Simulation summary

CHCHCCHC on Co/Si-terminated CoSi₂(110)
functional: rev-vdW-DF2
minimum adsorbate–surface C–Si distance: 1.87 angstrom
minimum adsorbate–surface C–Co distance: 1.90 angstrom
longest intra-adsorbate C-C bond length: 1.46 angstrom
longest C-H bond length in the adsorbate: 1.10 angstrom

CH₃ on Si-terminated tetragonal WSi₂(112) with 16.9 preadsorbed F atoms per nm², surface cell area 1.24 nm²
functional: rev-vdW-DF2
remark: the surface itself rearranges; the layer has a lower arrangement that the search missed; may include a further rebuilding of the surface
minimum adsorbate–surface C–Si distance: 1.85 angstrom
d_C–H of the adsorbed species: 1.10 angstrom

adsorbed SiCl₃CH₂CHCH₂ on Ni–Si-terminated NiSi(010) (lattice constants ordered b < a < c)
functional: rev-vdW-DF2
minimum adsorbate–surface C–Si distance: 1.92 angstrom
minimum adsorbate–surface Cl–Ni distance: 2.62 angstrom
intra-adsorbate C–C bond length: 1.54 angstrom
d_C–Si of the adsorbed species: 1.85 angstrom
longest Si-Cl bond length in the adsorbate: 2.08 angstrom

Br-precovered (8.8 atoms/nm²), Si-terminated C54-TiSi₂(111) with adsorbed CH₃, surface cell area 1.36 nm²
functional: rev-vdW-DF2
remark: the surface itself rearranges; the layer rearranges into a lower form than its reference; the search may have missed a lower arrangement of the layer; may include a further rebuilding of the surface; the layer is metastable
minimum adsorbate–surface C–Si distance: 1.90 angstrom
longest C-H bond length in the adsorbate: 1.10 angstrom